Computed values

* BaPbGe2O6 [P4/mmm]: PBEsol heat of formation -1.82 eV atom⁻¹